Compound; Symmetry; Case; Method; Remark; Direct multiphonon hole capture cross-section at 300 K, charge state +1 [cm²]
3C-SiC; F-43m; W on Si's site, net spin 0 μB at charge +2 and 1 μB at charge +1; r²SCAN + one-dimensional multiphonon theory with HSE06 coupling; "other routes probably dominate; such values missed their lab check badly, and real capture can be far faster"; 4.1e-23